Simulation summary

Formula	Space group	Theory	Result
(H3O)2UF6	C2/m, no. 12	r²SCAN+rVV10	calculated least direct gap 1.44 eV; calculated band gap with spin-orbit coupling 1.24 eV
Mg6TiO8	Fm-3m	GW (G₀W₀@r²SCAN)	calculated least direct gap 6.73 eV; quasiparticle weight at valence top 0.78; quasiparticle weight at conduction bottom 0.76
CaYCuTe2Se	Cmcm, no. 63	HSE06	calculated least direct gap 1.60 eV; calculated band gap with spin-orbit coupling 1.01 eV; calculated least direct gap with spin-orbit coupling 1.46 eV
CsVH2Br8	P-1, no. 2	HSE06	calculated least direct gap 1.37 eV; calculated band gap with spin-orbit coupling 1.26 eV
CsAgIn2Br8	P-3, no. 147	HSE06	calculated least direct gap 3.21 eV; calculated band gap with spin-orbit coupling 3.15 eV
Li2Cr3WO8	Cc	HSE06	calculated least direct gap 1.54 eV
C9H15NO7S	P1, no. 1	HSE06	calculated least direct gap 7.02 eV; calculated band gap with spin-orbit coupling 6.92 eV
BaNiPu2S4	Cmcm	HSE06	calculated least direct gap 0.07 eV